Calculated properties

Task: estimate the rev-vdW-DF2 result for the reaction Al(N(CH3)2)2* → Al(N(CH3)2)* + N(CH3)2* on Al/Cu-terminated θ-CuAl2(101) (remark: the surface itself rearranges).
Answer: TS Al···N distance (bond cleavage) 2.91 Å, modulus of the imaginary harmonic frequency of the transition structure on a rigid slab 56 cm⁻¹, net Bader charge of the adsorbate at the transition state -0.62 e and zero-point energy contribution to the forward activation barrier -0.04 eV

Task: estimate the rev-vdW-DF2 result for the reaction Al(N(CH3)2)Cl* → AlCl* + N(CH3)2* on Al/Cu-terminated η2-CuAl(001) (axes b < c < a).
Answer: TS Al···N distance (bond cleavage) 3.42 Å, modulus of the imaginary harmonic frequency of the transition structure on a rigid slab 67 cm⁻¹, net Bader charge of the adsorbate at the transition state -1.04 e and zero-point energy contribution to the forward activation barrier -0.07 eV